DFT results

When the 13 O atoms (those within 4 Å of the defect) at an O vacancy holding one H (charge -1; as H on metal; the missing O was bonded to 3 In and 1 Zn; nearest metals In at 1.9 Å, Zn at 2.2 Å, In at 2.3 Å, In at 2.5 Å and Ga at 3.2 Å) in amorphous InGaZnO_x (In/Ga/Zn molar ratio 4/1/1) is calculated with r2SCAN (remark: not checked against measurements; a learned potential made the glass; it may ionize in a larger cell; metals trap two of the electrons, and in HSE06 such forms are almost never as stable as charge +1; without the cell's charged background, about 0.2 eV higher per unit of positive charge), the mean O 1s binding energy shift in the initial-state approximation, relative to the same atoms without the defect is -0.13 eV.
When the 14 O atoms (those within 4 Å of the defect) at an O vacancy holding one H (charge +1; as H on metal; the missing O was bonded to 1 In and 3 Zn; nearest metals Zn at 2.0 Å, In at 2.2 Å, Zn at 2.3 Å, In at 3.0 Å and Zn at 3.1 Å) in a-InZnO (In:Zn = 1:1) is calculated with r2SCAN (remark: not checked against measurements; a learned potential made the glass; includes a lasting rearrangement of the glass; without the cell's charged background, about 0.2 eV higher per unit of positive charge), the mean O 1s binding energy shift in the initial-state approximation, relative to the same atoms without the defect is 0.12 eV.
We ran r2SCAN on the 11 O atoms (those within 4 Å of the defect) at an O vacancy (charge +2; the missing O was bonded to 2 In, 1 Ga and 1 Zn; nearest metals In at 2.3 Å, In at 2.6 Å, Zn at 2.7 Å, Ga at 2.7 Å and In at 3.4 Å) in amorphous InGaZnO_x (In/Ga/Zn molar ratio 2/3/1) (remark: not checked against measurements; a learned potential made the glass; without the cell's charged background, about 0.2 eV higher per unit of positive charge) and found that its mean O 1s binding energy shift in the initial-state approximation, relative to the same atoms without the defect is 0.17 eV.
When the 12 O atoms (those within 4 Å of the defect) at an O vacancy (charge 0; the missing O was bonded to 2 In and 2 Ga; nearest metals Ga at 1.5 Å, In at 1.8 Å, In at 2.2 Å, Ga at 2.5 Å and Ga at 3.7 Å) in a-InGaO (In:Ga = 1:2) is calculated with r2SCAN (remark: not checked against measurements; a learned potential made the glass), the mean O 1s binding energy shift in the initial-state approximation, relative to the same atoms without the defect is 0.04 eV.